{"formula": "rubidium silver mercury sulfide (RbAg3HgS2)", "sg": "P-3m1", "xc": "r²SCAN", "calculated density [g/cc]": 5.32, "formation energy with respect to competing phases [meV/atom]": 59, "cohesive energy E_c [eV/atom]": 2.64}
{"formula": "cerium manganese nitride (Ce3Mn2N6)", "sg": "I4/mmm", "xc": "PBEsol", "Hubbard-I f-to-conduction-band excitation energy [eV]": 0.8}
{"formula": "MgMoO4", "sg": "F-43m", "xc": "r²SCAN", "magnetic moment per atom [μB per atom]": 0.00}
{"formula": "RbF·H2O", "sg": "Cmce", "xc": "DD-r²SCANH with spin-orbit coupling", "computed energy gap [eV]": 10.50}
{"formula": "kotoite (Mg3(BO3)2)", "xc": "PBE0", "computed energy gap [eV]": 8.01}
{"formula": "iron chromium sulfide (Fe3Cr5S12)", "sg": "P1", "case": "transition: Curie", "xc": "r²SCAN linear response", "linear-response mean-field estimate of the Curie point [K]": 645, "D_sw (linear response) [meV Å²]": 251}
{"formula": "alpha-PtO2", "sg": "P-3m1", "case": "compare: structure", "xc": "PBE against the same structure", "GGA-PBE energy difference, this structure minus the lower one in the trial report [meV/atom]": 1}
{"formula": "CuS2", "sg": "Pa-3", "xc": "r²SCAN", "formation energy per atom [eV/atom]": -0.18}